Q: What does r2SCAN+rVV10 give for Cu2CrSnS4 (I-42m)?
A: The density ρ is 4.44 g/cm³, the energy above the lowest-energy combination of other phases is 169 meV/atom and the cohesive energy Ec is 3.95 eV atom⁻¹.

Q: What does r2SCAN+rVV10 give for half-Heusler MnPtSn?
A: The density ρ is 10.38 g/cm³, the energy above the lowest-energy combination of other phases is -33 meV/atom, the cohesive energy Ec is 4.89 eV atom⁻¹ and the electronic density of states at the Fermi level N(EF) is 0.56 per eV per atom.

Q: What does r2SCAN give for AgMgAlO3 (R3m, #160)?
A: The density ρ is 5.32 g/cm³ and the cohesive energy Ec is 5.12 eV atom⁻¹.

Q: What does r2SCAN give for SrRu2Sb2 (I4/mmm, #139)?
A: The density ρ is 7.81 g/cm³, the energy above the lowest-energy combination of other phases is 48 meV/atom, the cohesive energy Ec is 4.40 eV atom⁻¹ and the electronic density of states at the Fermi level N(EF) is 0.31 per eV per atom.

Q: What does r2SCAN give for LuNbB4 (P6/mmm, #191)?
A: The density ρ is 8.63 g/cm³, the energy above the lowest-energy combination of other phases is -35 meV/atom, the cohesive energy Ec is 6.79 eV atom⁻¹ and the electronic density of states at the Fermi level N(EF) is 0.16 per eV per atom.

Task: estimate the r2SCAN result for Ba2SnH6 (R-3m).
Answer: density ρ 4.31 g/cm³ and cohesive energy Ec 2.51 eV atom⁻¹

Q: What does PBEsol give for La2Pt (Pnma, #62)?
A: The density ρ is 9.52 g/cm³ and the electronic density of states at the Fermi level N(EF) is 1.02 per eV per atom.

Q: What does r2SCAN+rVV10 give for RaBe2Cl6 (P-1)?
A: The density ρ is 3.67 g/cm³, the energy above the lowest-energy combination of other phases is 21 meV/atom and the cohesive energy Ec is 4.04 eV atom⁻¹.

Q: What does r2SCAN+rVV10 give for KAsF6 (P3m1)?
A: The density ρ is 3.09 g/cm³ and the cohesive energy Ec is 3.82 eV atom⁻¹.

Q: What does r2SCAN give for V2O5 (I4/m, #87) (spin polarization neglected)?
A: The density ρ is 3.54 g/cm³ and the cohesive energy Ec is 5.80 eV atom⁻¹.
Experimentally, V2O5 (Pmmn) has a density of 3.36 g/cm³ (293 K) and a cohesive energy of 5.56 eV per atom.

Q: What does r2SCAN+rVV10 give for Fr4CdP2 (R-3m, #166)?
A: The density ρ is 5.49 g/cm³ and the energy above the lowest-energy combination of other phases is -62 meV/atom.

Task: estimate the r2SCAN+rVV10 result for Li2BaBi2S2 (R-3m, #166).
Answer: density ρ 5.21 g/cm³, energy above the lowest-energy combination of other phases 171 meV/atom and cohesive energy Ec 3.56 eV atom⁻¹